{"compound": "monoclinic La5Ge4", "space_group": "C2/m", "method": "PBEsol", "lowest ω_opt(Γ) (< 0 if imaginary) [cm⁻¹]": 37.88}